First-principles data

1. a-InGaZnO (In:Ga:Zn = 1:3:2), Zn atom (bonded to 5 O; 3.87 Å from the defect) at an O vacancy (charge +2; the missing O was bonded to 1 In, 1 Ga and 1 Zn; nearest metals Zn at 1.7 Å, Ga at 2.0 Å, In at 2.3 Å, Ga at 2.6 Å and Ga at 2.8 Å): LAK on r²SCAN geometries (remark: such values missed their lab check; a learned potential made the glass) quadrupole coupling C_Q of ⁶⁷Zn -21.2 MHz
2. RuSi in Pm-3m, (210) surface, outer planes as cut: Si/Ru/Si/Ru at depths of 0.0/0.7/1.3/2.0 Å: RPBE//rev-vdW-DF2 (remark: not checked against measurements) surface energy (at mid-range chemical potentials) 1.93 J/m²